Calculated properties

formula, system, functional, remark, initial-state component of the Si 2p CLS vs. the same atom in the defect-free cell [eV], final-state component of the Si 2p CLS vs. the same atom in the defect-free cell [eV]
SiO2 film on (11-20)-oriented 4H-SiC, Si atom (bonded to 4 C at 1.83 to 1.88 Å; 2.6 Å from the defect's centre; 5.1 Å into the 4H-SiC from the interface) at interstitial C (charge +1; spin moment 1 μB; 7.3 Å into the 4H-SiC from the interface) in a stack, PBEsol ΔSCF on HSE06 geometries, atoms' shifts narrowly missed their lab check; one small model of the interface; the frozen core made Si's shifts 12% too large in test molecules, 0.43, -0.08